Calculated properties

An O atom (bonded to 1 H at 0.99 Å and 3 Hf at 2.14 to 2.40 Å; bonded to the added H; 2.6 Å into the amorphous HfO2 from the interface) at interstitial H (charge +1; 1.8 Å into the amorphous HfO2 from the interface) in a stack of amorphous HfO2 on amorphous InGaZn4O7 was studied in HSE06 ΔSCF (remark: atoms' shifts narrowly missed their lab check; one small model of the interface), where its core-level O 1s binding-energy shift (relative to the same atom without the defect) equals 2.14 eV. Within r2SCAN ΔSCF, an O atom (of a hydroxyl; neighbours In at 2.19 Å (which has 5 O), In at 2.21 Å (6 O); H at 0.972 Å; 0.97 Å from the defect) at interstitial H (charge +1; as a hydroxyl; nearest metals In at 2.4 Å, In at 2.6 Å, Ga at 2.8 Å, In at 2.8 Å and In at 3.0 Å) in a-InGaO (In:Ga = 3:1) (remark: a learned potential made the glass; includes a lasting rearrangement of the glass; without the cell's charged background, about 0.2 eV higher per unit of positive charge) is found to have a core-level O 1s binding-energy shift (relative to its element's mean in the defect-free film) of 1.32 eV. Within r2SCAN ΔSCF, an O atom (of a hydroxyl; neighbours Zn at 2.18 Å (which has 5 O), In at 2.24 Å (5 O), In at 2.25 Å (5 O); H at 0.986 Å; 0.99 Å from the defect) at interstitial H (charge +1; as a hydroxyl; nearest metals Zn at 2.3 Å, Zn at 2.3 Å, Zn at 2.6 Å, In at 2.6 Å and In at 2.8 Å) in amorphous In-Zn oxide (In:Zn = 1:1) (remark: a learned potential made the glass; without the cell's charged background, about 0.2 eV higher per unit of positive charge) is found to have a core-level O 1s binding-energy shift (relative to its element's mean in the defect-free film) of 1.20 eV. An O atom (bonded to 1 H at 0.97 Å, 1 Ga at 1.85 Å and 1 Zn at 1.94 Å; bonded to the added H; 1.5 Å into the amorphous InGaZnO4 from the interface) at Sn on Ga's site with added H (charge +2; 2.0 Å into the amorphous InGaZnO4 from the interface) in a stack of amorphous Al2O3 on amorphous InGaZnO4 was studied in PBEsol ΔSCF on HSE06 geometries (remark: atoms' shifts narrowly missed their lab check; one small model of the interface; includes a wider rearrangement of the stack), where its core-level O 1s binding-energy shift (relative to the mean line inside the amorphous InGaZnO4 without the defect) equals 1.77 eV, its initial-state part of the O 1s shift (relative to the mean line inside the amorphous InGaZnO4 without the defect) equals 0.65 eV and its final-state (screening) part of the O 1s shift (relative to the mean line inside the amorphous InGaZnO4 without the defect) equals 1.12 eV. Within LAK ΔSCF on r2SCAN geometries, an O atom (of a hydroxyl; neighbours Ga at 1.88 Å (which has 4 O), Ga at 1.91 Å (5 O); H at 0.984 Å; 0.98 Å from the defect) at interstitial H (charge +1; as a hydroxyl; nearest metals Ga at 2.6 Å, Ga at 2.6 Å, Ga at 2.7 Å, Ga at 3.1 Å and In at 3.3 Å) in a-InGaO (In:Ga = 1:2) (remark: a learned potential made the glass; includes a lasting rearrangement of the glass; without the cell's charged background, about 0.2 eV higher per unit of positive charge) is found to have a core-level O 1s binding-energy shift (relative to its element's mean in the defect-free film) of 1.73 eV. Within r2SCAN ΔSCF, the O atom (of those within 4 Å) whose 1s level changes most at an O vacancy (charge 0) in a-InGaZnO (In:Ga:Zn = 1:3:6) (remark: not checked against measurements; a learned potential made the glass; some sites may ionize in a larger cell; some sites include a lasting rearrangement of the glass) is found to have a core-level O 1s binding-energy shift (relative to its element's mean in the defect-free film, mean over the 9 sites where it's bonded to 1 Ga and 3 Zn) of 0.07 eV, a core-level O 1s binding-energy shift (relative to its element's mean in the defect-free film, mean over the 5 sites where it's bonded to 1 In, 1 Ga and 2 Zn) of 0.14 eV and a core-level O 1s binding-energy shift (relative to its element's mean in the defect-free film, mean over the 3 sites where it's bonded to 1 In and 3 Zn) of -0.27 eV. Within r2SCAN ΔSCF, an O atom (neighbours Ga at 1.84 Å (which has 4 O), Ga at 1.92 Å (4 O), Ga at 1.93 Å (4 O); 2.0 Å from the defect) at an O vacancy holding one H (charge +1; as H on metal; the missing O was bonded to 3 Ga; nearest metals Ga at 1.9 Å, Ga at 2.0 Å, Ga at 2.3 Å, Ga at 3.4 Å and Ga at 3.4 Å) in a-GaZnO (Ga:Zn = 5:1) (remark: not checked against measurements; a learned potential made the glass; without the cell's charged background, about 0.2 eV higher per unit of positive charge) is found to have a core-level O 1s binding-energy shift (relative to its element's mean in the defect-free film) of 0.55 eV. An O atom (bonded to 1 Si at 1.53 Å; 0.0 Å from the defect's centre; 5.5 Å into the amorphous SiO2 from the interface) at an O dangling bond (backed by one Si) (charge -1; 5.5 Å into the amorphous SiO2 from the interface) in a stack of film of SiO2 on (001) Si0.5Ge0.5 fully strained to Si was studied in HSE06 ΔSCF (remark: atoms' shifts narrowly missed their lab check; one small model of the interface; the alloy is an ordered stand-in), where its core-level O 1s binding-energy shift (relative to the same atom without the defect) equals -5.25 eV. An O atom (bonded to 1 H at 0.96 Å, 2 Hf at 2.21 to 2.37 Å and 1 Zr at 2.29 Å; bonded to the added H; 4.5 Å into the orthorhombic Hf0.5Zr0.5O2 from the interface) at interstitial H (charge +1; 3.9 Å into the orthorhombic Hf0.5Zr0.5O2 from the interface) in a stack of orthorhombic Hf0.5Zr0.5O2(100) on amorphous SiO2 was studied in r2SCAN ΔSCF on HSE06 geometries (remark: atoms' shifts narrowly missed their lab check; one small model of the interface; the alloy is an ordered stand-in), where its core-level O 1s binding-energy shift (relative to the same atom without the defect) equals 2.59 eV. An O atom (bonded to 2 Si at 1.79 to 1.91 Å and 1 In at 2.19 Å; 2.4 Å from the defect's centre; 0.4 Å into the amorphous SiO2 from the interface) at interstitial O (charge -2; 1.6 Å into the amorphous SiO2 from the interface) in a stack of amorphous SiO2 on an amorphous InGaZnO4 substrate was studied in PBEsol ΔSCF on HSE06 geometries (remark: atoms' shifts narrowly missed their lab check; one small model of the interface; includes a wider rearrangement of the stack; atoms move off their sites), where its core-level O 1s binding-energy shift (relative to the same atom without the defect) equals -2.45 eV, its initial-state part of the O 1s shift (relative to the same atom without the defect) equals -1.39 eV and its final-state (screening) part of the O 1s shift (relative to the same atom without the defect) equals -1.06 eV. Within PBEsol ΔSCF on HSE06 geometries, an O atom (bonded to 3 Hf at 1.97 to 2.08 Å; 3.0 Å from the defect's centre; 0.6 Å into the amorphous HfO2 from the SiO2/HfO2 interface nearest the channel's upper face) at an O vacancy (charge +2; 1.6 Å into the amorphous HfO2 from the SiO2/HfO2 interface nearest the channel's upper face) in a stack of HfO2/SiO2 on Si(001) (remark: atoms' shifts narrowly missed their lab check; one small model of the interface; includes a wider rearrangement of the stack; atoms move off their sites; the defect has rebonded away from its first site; a final state kept from drawing electrons into an empty level; includes this model's interface dipole; not converged with the cell's size) is found to have a core-level O 1s binding-energy shift (relative to the mean line inside the amorphous SiO2 on the channel's upper face without the defect) of -0.80 eV and an initial-state part of the O 1s shift (relative to the mean line inside the amorphous SiO2 on the channel's upper face without the defect) of 0.21 eV. An O atom (in a molecule with no bond to the surface; bonded to H and C; accepting 2 H bonds from O, donating an H bond to O) of intact adsorbed tBuOH on low-cristobalite SiO2 (101) facet terminated by single silanols at 4.9/nm² (coverage 0.61 per nm²) was studied in HSE06 ΔSCF on r2SCAN+rVV10 geometries (remark: not checked against measurements), where its core-level O 1s binding-energy shift (relative to O bonded to H and C in gaseous tBuOH) equals 0.17 eV.